Computed values

| crystal | symmetry | theory | K_0 [GPa] |
|---|---|---|---|
| WSSe | R3m, No. 160 | GFN1-xTB (tight binding) | 61 |